Crystal & Space group & Functional & Reflectance (450 nm) [%] & Reflectance (550 nm) [%] & Reflectance (633 nm) [%] & Reflectance (650 nm) [%] \\
\hline
IrPd$_{2}$In$_{3}$ & Cmmm & DFT-r2SCAN & 40 & 38 & 42 & 45 \\
V6CoAs & Pm-3 & DFT-r2SCAN & 62 & 64 & 65 & 66 \\
CoNi6Al & P4/mmm & DFT-r2SCAN & 64 & 66 & 67 & 68 \\
Ga2Ti5N3 & R-3m & DFT-r2SCAN & 54 & 55 & 57 & 58 \\
La$_{6}$SiSb$_{2}$Se$_{3}$ & C2/m & r2SCAN+rVV10 & 33 & 31 & 29 & 29 \\
Mg$_{3}$Rh$_{4}$Sn$_{4}$ & Immm & DFT-r2SCAN & 47 & 52 & 52 & 52 \\
La2RuIr3Sb4 & P-4m2 & DFT-r2SCAN & 39 & 47 & 48 & 48 \\
YZrRuIr & F-43m & DFT-r2SCAN & 39 & 46 & 53 & 54 \\
CaMg$_{2}$In$_{2}$ & I4/mmm & DFT-r2SCAN & 54 & 56 & 69 & 70 \\
NiAgZn$_{4}$ & C2/m & DFT-r2SCAN & 60 & 57 & 58 & 59 \\
Ti$_{2}$Ga & P6$_{3}$/mmc & DFT-r2SCAN & 51 & 52 & 56 & 56 \\
YNi2As2 & P4/nmm & DFT-r2SCAN & 49 & 51 & 47 & 47 \\